Simulation summary

chlorine-passivated Si0.5Ge0.5(100)-2×1 surface with a single Cl bonded to every dimer atom, etch step (*Ge)GeCl3 + HCl(g) → *GeH + GeCl4(g) (HCl breaking the last Ge-Ge back bond; once the site has reacted with 2 Cl2), on the Ge atom starting with three Ge–Cl bonds (2.17, 2.17, 2.18 Å) and one Ge–Ge bond (2.57 Å), rupture of the 2.57 Å bond, 1.22 nm² per cell by HSE06-D3(BJ)//r²SCAN+rVV10 (remark: r2SCAN+rVV10 missed its lab check on barriers; includes the strain of a crowded layer; may include the relief of strain in an etched pit; one random arrangement of the alloy) → reverse activation energy relative to the adsorbed products 2.36 eV
silicon dangling-bond defect with one germanium, one oxygen and one silicon neighbor close to the interface of SiO2 on Si0.5Ge0.5(001) strained to the silicon lattice constant, 0.7 Å into the Si0.5Ge0.5 from interface 2, total charge 0, reaction: Si• + HF → Si-F + H by r²SCAN (remark: one path at one site in one model; the released atom ends up bonded, not free; an end point may not be fully relaxed; more than one step, with one saddle converged; the path dips below its end; not checked against measurements) → activation energy of the reverse reaction 1.23 eV
an N vacancy near the interface of Si3N4 on the polar faces of Al0.25Ga0.75N, 0.8 Å into the Al0.25Ga0.75N from interface 2, the N face, (000-1), of Al0.25Ga0.75N against Si3N4, total charge +1, reaction: the N vacancy + H2 → 2 H on its cations by r²SCAN (remark: one path at one site in one model; the H2 is bound to the site; a doubtful saddle; no saddle lies above both ends; more than one step, with one saddle converged; the path dips below its end; not checked against measurements) → activation energy of the reverse reaction 1.29 eV
a Ge dangling bond (backed by two Ge and one Si) near the interface of SiO2 on relaxed Si0.25Ge0.75(001), 0.5 Å into the Si0.25Ge0.75 from interface 2, total charge 0, reaction: Ge-H + HF → Ge-F + H2 by HISS (remark: one path at one site in one model; the products have a lower arrangement; not checked against measurements) → activation energy of the reverse reaction 1.22 eV, reaction energy, ΔE 0.62 eV
a-Si3N4 with 4.3 NH2/nm² and 4.3 NH/nm², etch step (*N)2(*NH)SiF + H2O(g) → (*N)2SiF(OH)···*NH2 (H2O adding across the Si-N back bond (to *NH)), at the Si initially bonded to F (1.61 Å) and three N (1.70, 1.78 and 1.82 Å), 1.16 nm² cell by HSE06-D3(BJ)//r²SCAN+rVV10 (remark: r2SCAN+rVV10 missed its lab check on barriers; its edge-sharing tetrahedra may be unusually reactive; one patch of a glass that a learned potential made; one site of one small amorphous model; other bonds change too; the surface is metastable, as it has a lower form) → activation energy of the reverse reaction 4.02 eV
Ru(10-10) + 1.1 Cl nm⁻² (terrace), etch step *RuO3 + *Cl → RuO3Cl(g) (the Ru is an adatom, and takes Cl from the terrace), 0.92 nm² slab cell by r²SCAN+rVV10 (remark: not checked against measurements; its electronic state is in doubt; r2SCAN+rVV10's magnetism here may be an artefact; the saddle may be that of another motion) → reverse activation energy from the adsorbed products 0.45 eV
H-terminated InN(0001) apart from the reaction site, reaction Ga(C2H5)3(g) + NH2* → NH(Ga(C2H5)2)* + C2H6(g) (exchange with a surface group; the two bonds swap partners) at a surface In atom, 3/4 ML H, with an H-terminated In neighbour, 1.30 nm² supercell by RPBE//r²SCAN+rVV10 (remark: not checked against measurements; a higher saddle may lie on the way; a lower path may exist; the saddle covers only a later part of the step; the saddle covers only part of the step; the surface rearranged as it relaxed) → reverse activation energy from the adsorbed products 0.89 eV
Si(111) with a monolayer of F (one on each outermost Si atom), etch step (*Si)2SiF2 + Br2(g) → (*Si)SiBrF2 + *SiBr (Br2 breaking the Si-Si back bond; once the site has reacted with 1 F2), A_cell = 1.15 nm² by HSE06-D3(BJ)//r²SCAN+rVV10 (remark: r2SCAN+rVV10 missed its lab check on barriers; a lower path may exist; an adsorbed atom starts beneath the surface; other bonds change too) → activation energy of the reverse reaction 1.71 eV
V_O defect in the interface region of a-Al2O3 on a-SiO2, 6.1 Å into the amorphous SiO2 from interface 1, total charge 0, reaction: among the atoms of Si-Si + HF, a step that breaks F-H and forms Si-H and Si-F by HISS (remark: one path at one site in one model; a more direct path may be much lower; may include a change elsewhere in the stack; not checked against measurements) → activation energy of the reverse reaction 4.51 eV
bare monoclinic HfO2(001), etch step *HfF2 + HF(g) → *HfF2-F + H (on 1 O), where F is shared with Hf (HF splitting its H-F bond; once the site has reacted with 2 HF), 1.06 nm² cell by ωB97M-V//r²SCAN+rVV10 (remark: not checked against measurements; a barrierless path may exist; a higher saddle may lie on the way; a lower path may exist; the product is barely a minimum; the saddle covers only a later part of the step; the saddle covers only part of the step; the saddle may be that of another motion; the surface is metastable, as it has a lower form) → Ea,rev 0.00 eV
bare hexagonal La2O3(0001), etch step COF2(g) → COF (on 1 La and 1 O) + F (on 3 La), with the surface's La-O formed (COF2 breaking its C-F bond), 1.20 nm² cell by RPBE//r²SCAN+rVV10 (remark: not checked against measurements; the path starts from an adduct; the saddle covers only a later part of the step; the saddle covers only part of the step) → activation energy of the reverse reaction 0.77 eV
a regular Si-O bond near the interface of amorphous HfO2 on amorphous SiO2, 1.3 Å into the amorphous SiO2 from interface 1, total charge 0, reaction: among the atoms of Si-O + HCl, a step that breaks Cl-H and forms O-H and Si-Cl by HISS (remark: one path at one site in one model; a more direct path may be much lower; the climb out of an intermediate well exceeds this barrier; more than one step, with one saddle converged; not checked against measurements) → activation energy of the reverse reaction 0.18 eV
GaN(10-10) surface with one NH2 on every surface Ga atom and one H on every surface N atom, etch step *Ga + *NH + HF(g) + NH3(g) → *Ga-F + *NH-H + NH3(g) (HF splitting its H-F bond over Ga and NH, with NH3 as the proton's relay), A_cell = 0.99 nm² by HSE06-D3(BJ)//r²SCAN+rVV10 (remark: not checked against measurements; a barrierless path may exist; a higher saddle may lie on the way; other bonds change too; the saddle covers only a later part of the step; the saddle covers only part of the step) → energy barrier for the reverse reaction, starting from an intermediate 0.73 eV
Ti(0001) with 3.4 I per nm² on its terrace, etch step *TiI + *I → TiI2(g) (the Ti is an adatom, and takes I from the terrace), 1.19 nm² cell by RPBE//r²SCAN+rVV10 (remark: not checked against measurements; its electronic state is in doubt; r2SCAN+rVV10's magnetism here may be an artefact; the product is barely a minimum; the saddle may be that of another motion) → reverse activation energy from the adsorbed products 0.09 eV
a Si dangling bond (backed by two Si and one O) near the interface of Al2O3 on Si(001), 0.6 Å into the Si from interface 2, the lower (001) face of Si against Al2O3, total charge 0, reaction: Si-F + H2O → Si-OH + HF by r²SCAN (remark: one path at one site in one model; an end point may not be fully relaxed; the path dips below its end; not checked against measurements) → activation energy of the reverse reaction 0.55 eV, reaction energy, ΔE 1.41 eV
an O vacancy near the interface of amorphous Hf0.5Zr0.5O2 on amorphous SiO2, 0.3 Å into the amorphous Hf0.5Zr0.5O2 from interface 1, total charge 0, reaction: the O vacancy + H2 → 2 H on its cations by HSE (remark: one path at one site in one model; the H2 is bound to the site; not checked against measurements) → activation energy of the reverse reaction 1.29 eV
ZrO2(-111) (monoclinic), fluorinated, 18.0 F per nm², etch step HF(g) → F (on 1 Zr) + H (on 1 O), with the surface's Zr-F and Zr-F formed, and O-Zr and Zr-F parted (HF splitting its H-F bond, starting over Zr and O), A_cell = 1.33 nm² by r²SCAN+rVV10 (remark: not checked against measurements; a higher saddle may lie on the way; the saddle covers only a later part of the step; the saddle covers only part of the step; the surface is metastable, as it has a lower form) → activation energy of the reverse reaction 0.24 eV
a Si dangling bond (backed by two O and one Si) near the interface of SiO2 on Si0.75Ge0.25(110) strained to Si, 1.4 Å into the amorphous SiO2 from interface 1, total charge 0, reaction: Si-F + H2O → Si-OH + HF by RPBE (remark: one path at one site in one model; an end point may not be fully relaxed; more than one step, with one saddle converged; not checked against measurements) → activation energy of the reverse reaction 0.93 eV
Si(001) surface covered with SiO2, Si dangling bond (backed by three Si, a centre of the Pb family) near the interface, 0.9 Å into the Si from interface 1, total charge 0, reaction: Si-F + H2O → Si-OH + HF by HISS (remark: one path at one site in one model; the products have a lower arrangement; not checked against measurements) → activation energy of the reverse reaction 0.92 eV
Ga dangling bond back-bonded to three N atoms near the Al2SiO5/GaN(0001) interface, 0.9 Å into the GaN from interface 1, the Ga face, (0001), of GaN against Al2SiO5, total charge 0, reaction: Ga-H → bare Ga + H on a nearby anion by HSE (remark: one path at one site in one model; the products have a lower arrangement; not checked against measurements) → activation energy of the reverse reaction 0.16 eV, reaction energy, ΔE 1.93 eV
V_O defect in the interface region of a-ZrO2 on a-Al2O3, 0.6 Å into the amorphous ZrO2 from interface 1, total charge +2, reaction: H in the O vacancy + H on a nearby anion → the vacancy + H2 by HISS (remark: one path at one site in one model; the vacancy has moved by the end; the products have a lower arrangement; not checked against measurements) → activation energy of the reverse reaction 1.19 eV
regular O atom near the interface of Al2O3 on cation-terminated In0.5Ga0.5As(001), 1.5 Å into the amorphous Al2O3 from interface 2, the lower cation-terminated (001) face of In0.5Ga0.5As against Al2O3, total charge +1, reaction: H in a bond of the channel → H on the interface's O by r²SCAN (remark: one path at one site in one model; the bonds that change differ from those named; the products have a lower arrangement; not checked against measurements) → activation energy of the reverse reaction 1.55 eV, reaction energy, ΔE -0.65 eV
hydroxylated β-Ga2O3(010) with 5.8 terminal and 5.8 bridging OH/nm², reaction O-Ga(NMe2)2* + H2O → O-Ga(NMe2)(OH)* + HNMe2 (co-reactant's ligand exchange; following O-H* + Ga(NMe2)3 → O-Ga(NMe2)2* + HNMe2; the grafted Ga is bonded to one O and one OH of the surface), in-plane supercell area 1.37 nm² by ωB97M-V//r²SCAN+rVV10 (remark: r2SCAN+rVV10 missed its lab check on barriers; a higher saddle may lie on the way; the saddle covers only a later part of the step; the saddle covers only part of the step) → reverse activation energy from the adsorbed products 0.63 eV
a Ge dangling bond (backed by three Ge) near the interface of SiO2 on Ge(001), 1.1 Å into the Ge from interface 2, total charge 0, reaction: Ge-H → bare Ge + H in a nearby bond by r²SCAN (remark: one path at one site in one model; the products have a lower arrangement; not checked against measurements) → activation energy of the reverse reaction 0.58 eV, reaction energy, ΔE 1.33 eV
hydroxylated rutile SnO2(110) with 4.7 terminal and 4.7 bridging OH groups per nm², reaction O-Sn(iPr)(NMe2)2* + H2O → O-Sn(iPr)(NMe2)(OH)* + HNMe2 (co-reactant's ligand exchange; following O-H* + Sn(iPr)(NMe2)3 → O-Sn(iPr)(NMe2)2* + HNMe2; the grafted Sn is bonded to one O of the surface), in-plane supercell area 1.29 nm² by r²SCAN+rVV10 (remark: this method missed its lab check on barriers; a lower path may exist; other bonds change too; sensitive to the slab's thickness) → reverse activation energy from the adsorbed products 0.73 eV, effective energy barrier including the desorption step (largest climb from any state to any later state) 0.77 eV
an O vacancy near the interface of nitrided SiO2 on the polar faces of 4H-SiC, 0.6 Å into the amorphous SiO2 from interface 2, the C face, (000-1), of 4H-SiC against nitrided SiO2, total charge 0, reaction: Si-C + H2O → Si-OH + H-C by HSE (remark: one path at one site in one model; an end point may not be fully relaxed; may include a change elsewhere in the stack; not checked against measurements) → activation energy of the reverse reaction 2.02 eV
V_O defect in the interface region of a-La2O3 on a-HfO2, 1.3 Å into the amorphous HfO2 from interface 1, total charge +1, reaction: H in the O vacancy → the vacancy + H on a nearby anion by HSE (remark: one path at one site in one model; the products have a lower arrangement; not checked against measurements) → activation energy of the reverse reaction 0.57 eV, reaction energy, ΔE 1.96 eV
H-terminated In0.25Ga0.75N(0001) apart from the reaction site, reaction Mg(C5H5)2(g) + NH2* → NH(MgC5H5)* + C5H6(g) (exchange with a surface group; the two bonds swap partners) at a surface Ga atom, 3/4 ML H, with an H-terminated Ga neighbour, 1.11 nm² supercell by RPBE//r²SCAN+rVV10 (remark: not checked against measurements; a barrierless path may exist; a higher saddle may lie on the way; one random arrangement of the alloy; the saddle covers only a later part of the step; the saddle covers only part of the step) → reverse reaction barrier measured from an intermediate 0.88 eV
Al(111) clean surface, reaction MoO2Cl2 → MoOCl2* + O* (dissociative adsorption), in-plane supercell area 1.10 nm² by RPBE//r²SCAN+rVV10 (remark: r2SCAN+rVV10 missed its lab check on barriers; a barrierless path may exist; a higher saddle may lie on the way; a lower path may exist; other bonds change too; the saddle covers only a later part of the step; the saddle covers only part of the step) → reverse reaction barrier 1.11 eV
an O vacancy near the interface of HfO2 on GaN(0001), 0.8 Å into the amorphous HfO2 from interface 1, the Ga face, (0001), of GaN against HfO2, total charge +1, reaction: H in the O vacancy → the vacancy + H on a nearby anion by HISS (remark: one path at one site in one model; the products have a lower arrangement; not checked against measurements) → activation energy of the reverse reaction 0.83 eV, reaction energy, ΔE 1.42 eV
near-interface Ge dangling bond backed by three Ge, HfO2 on Ge(001), 0.6 Å into the Ge from interface 1, the upper (001) face of Ge against HfO2, total charge 0, reaction: Ge-H → H in one of that atom's back bonds by HSE (remark: one path at one site in one model; the bonds that change differ from those named; not checked against measurements) → activation energy of the reverse reaction 0.14 eV
bare a-Al2O3, etch step *AlF2 + HF(g) → *AlF2-F + H (on 1 O), where F is shared with Al (HF splitting its H-F bond; once the site has reacted with 2 HF), at a site with one Al that starts bonded to F at 1.67, F at 1.75, O at 1.87, O at 1.89 and O at 1.94 Å, 1.11 nm² cell by rev-vdW-DF2//r²SCAN+rVV10 (remark: not checked against measurements; a barrierless path may exist; a higher saddle may lie on the way; one patch of a glass that a learned potential made; other bonds change too; the molecule first splits at other atoms; the product isn't quite the equation's; the saddle covers only a later part of the step; the saddle covers only part of the step) → energy barrier for the reverse reaction, starting from an intermediate 0.28 eV